Simulation summary

TiPd₅Si (P4/mmm) by PBEsol -> phonon-limited resistivity at 300 K along the best direction 24.13 μΩ cm, ratio of the highest to the lowest resistivity by direction 1.05, phonon-limited resistivity at 77 K by Ziman's formula 3.42 μΩ cm, rise of the phonon-limited resistivity with temperature at 300 K 0.372 % per K, Drude lifetime of the electrons at 300 K 27.1 fs, plasma energy in PBEsol 2.69 eV